Crystal; Space group; Case; Functional; Remark; Result
atomic Cl adsorbed on Si-terminated CoSi2(111) precovered with 8.1 Cl per nm²; -; surface cell area 1.12 nm²; RPBE//rev-vdW-DF2; "the same calculation in rev-vdW-DF2 missed its lab check on clean surfaces; the surface itself rearranges"; "chemisorption or physisorption energy (negative if bound) -0.82 eV; change in adsorption energy relative to the clean surface (positive = weaker binding) 1.93 eV"
aluminum (Al); No. 225; complex of two titanium atoms replacing two aluminum atoms, supercell of 108 sites, pair distance 3.85 Å, ideal sites 3.99 Å apart, 4 shared host neighbours; RPBE on rescaled r2SCAN geometries; "the same calculation in r2SCAN missed its lab check on indium's pairs in Cu and Ag; takes r2SCAN's k-mesh correction, which is too large for this functional"; Eb (positive if bound) 0.123 eV